Calculated properties

perovskite KVF3 (Pm-3m) (start: r²SCAN) was studied in spin-polarised G₀W₀@r2SCAN (with PBEsol+U's spin-orbit coupling added), where its QP gap E_g (G0W0/r2SCAN, with spin-orbit interaction) equals 4.84 eV, its CBM exchange splitting Δ_ex (G₀W₀/r²SCAN + SOC) equals 0.00 eV and its r2SCAN+G0W0+SOC separation between the conduction band edge and the lowest unoccupied d state equals 2.03 eV.